Simulation summary

Task: estimate the PET-OMAD-S (machine-learned potential) result for AuInSTe (R3m).
Answer: lowest Γ-point phonon frequency excluding acoustic modes (imaginary reported as negative) 17.01 cm⁻¹

Q: What does DFT (PBE) give for ZrWGe2 (No. 187)?
A: The lowest Γ-point phonon frequency excluding acoustic modes (imaginary reported as negative) is 123.5 cm⁻¹.

Task: estimate the MACE-MPA-0 (machine-learned potential) result for MgZnSnO4 (No. 51).
Answer: lowest Γ-point phonon frequency excluding acoustic modes (imaginary reported as negative) 58.52 cm⁻¹

Q: What does PBE+D3(BJ) give for Ti2N2ClBr (No. 25) (-0.75% biaxial strain parallel to (001))?
A: The lowest Γ-point phonon frequency excluding acoustic modes (imaginary reported as negative) is 78.19 cm⁻¹.